VFeB2 (Amm2), (010) surface, 9.0 Å film / SevenNet-0 (machine-learned potential) / surface formation energy 2.85 J/m²
Ag2LiCl2Br (P3m1), (11-20) surface, 5.8 Å film / DFT (PBE) (remark: doubtful: it includes the strain energy of another functional's geometry) / surface formation energy 0.10 J/m²
cesium dichloroiodide(112̄0) surface (R3̄m), film thickness 15.0 Å / PBE+D3(BJ) (remark: doubtful: it includes the strain energy of another functional's geometry) / surface formation energy 0.17 J/m²
orthorhombic cadmium diphosphide(010) surface, film thickness 5.5 Å / PBE+D3(BJ) (remark: doubtful: it includes the strain energy of another functional's geometry) / surface formation energy 0.86 J/m²
AlB2-type ScB2 (P6/mmm), (10-11) surface, 10.7 Å film / DFT-LDA (remark: doubtful: it includes the strain energy of another functional's geometry) / surface formation energy 2.76 J/m²
Ba₂Bi₃(010) surface (Immm), film thickness 3.9 Å / revPBE+D3(BJ) (remark: doubtful: it includes the strain energy of another functional's geometry) / surface formation energy 0.69 J/m²
CsCl-type TiZn(110) surface, film thickness 8.8 Å / WC (remark: doubtful: it includes the strain energy of another functional's geometry) / surface formation energy 2.08 J/m²
TiNbO₄(001) surface (P2₁/c), film thickness 10.2 Å / DFT (PBE) / surface formation energy 1.01 J/m²
Hg2STe (P3m1), (11-20) surface, 4.4 Å film / DFT (PBEsol) / surface formation energy 0.10 J/m²
dicopper antimonide(100) surface (P4/nmm), film thickness 4.0 Å / DFT (PBEsol) (remark: doubtful: it includes the strain energy of another functional's geometry) / surface formation energy 0.87 J/m²
tantala(010) surface (Cmmm), film thickness 13.1 Å / RPBE / surface formation energy 0.48 J/m²
chalcopyrite CdGeAs2 (I-42d), (110) surface, 4.3 Å film / PW91 (remark: doubtful: it includes the strain energy of another functional's geometry) / surface formation energy 0.45 J/m²
stishovite (silica), (110) facet, film thickness 15.0 Å / non-SCC DFTB (tight binding) / surface formation energy 0.66 J/m² [lab value: SiO2 (amorphous): mean surface energy = 0.259 J/m² (296 K, surface in air, HF solution calorimetry)]
MgZnHF₃(110) surface (Cmcm), film thickness 13.5 Å / DFT (PBEsol) / surface formation energy 0.56 J/m²
hexagonal lithium phosphide(101̄0) surface (P6₃/mmc), film thickness 3.6 Å / DFT (PBE) (remark: doubtful: it includes the strain energy of another functional's geometry) / surface formation energy 0.90 J/m²
K₂PbPCl(100) surface (Cmmm), film thickness 13.1 Å / DFT (PBE) / surface formation energy 0.02 J/m²